Q: What does r²SCAN shifted to the HSE06 gap give for NpLiSb2O8 in Cmmm?
A: The index of refraction along a at a wavelength of 589 nm is 2.03, the nb(589 nm) is 1.87 and the refractive index at 589 nm for light polarized along c is 2.07.

Q: What does r²SCAN+rVV10 shifted to the HSE06 gap give for KNaAgBr3 (potassium sodium silver bromide) in P2_1/m?
A: The n(0) is 1.78, the optical permittivity ε_opt is 3.15, the refractive index n (λ = 589 nm) is 1.82, the optical anisotropy Δn in the long-wavelength limit is 0.023, the birefringence at a wavelength of 589 nm is 0.027 and the Vd is 25.

Q: What does r²SCAN+U give for fredrikssonite (Mg2MnO5B)?
A: The m*_DOS (electrons) is 5.2 m₀, the effective density of states in the conduction band at 300 K is 3e+20 cm^-3, the gap to the next-higher conduction band in the same spin channel is 0.00 eV, the hole effective mass mp* is 5.4 m₀, the effective hole mass for density of states calculations is 12 m₀ and the 300 K effective density of valence-band states NV is 1.1e+21 cm^-3.

Q: What does r²SCAN give for Ba2RhIn intermetallic in Amm2?
A: The number of 5p electrons per barium atom in filled states is 6.0, the normalized first moment of the occupied Ba 5p projected density of states about EF is -14.14 eV, the number of 4d electrons per rhodium atom in filled states is 8.8, the normalized first moment of the occupied Rh 4d projected density of states about EF is -1.65 eV, the number of 5s electrons per indium atom in filled states is 1.6 and the normalized first moment of the occupied In 5s projected density of states about EF is -5.51 eV.

Task: estimate the r²SCAN result for La2RhAu3Ga4 intermetallic in P-4m2.
Answer: C_abs/V of a small sphere in water (400–700 nm) 22 μm²/μm³ and C_abs/V of a small sphere in water (700–1350 nm) 5.7 μm²/μm³

Q: What does r²SCAN give for LaPd4Cu intermetallic in P-6m2?
A: The number of 3d electrons per copper atom in filled states is 9.7 and the normalized first moment of the occupied Cu 3d projected density of states about EF is -2.49 eV.

Q: What does r²SCAN give for Mn4Pd5Pt intermetallic in C2/m?
A: The average Mn Bader charge is 0.88 e, the average Pd Bader charge is -0.53 e and the average Pt Bader charge is -0.89 e.

Task: estimate the r²SCAN+rVV10 result for CsLiCeSe3 (cesium lithium cerium selenide) in P2_1/m.
Answer: number of 5p electrons per cesium atom in filled states 6.0, mean energy of the filled cesium 5p states measured from the valence band edge -7.59 eV, number of 5d electrons per cerium atom in filled states 2.1, number of 4f electrons per cerium atom in filled states 1.0, mean energy of the filled cerium 4f states measured from the valence band edge -0.57 eV and number of 4p electrons per selenium atom in filled states 4.7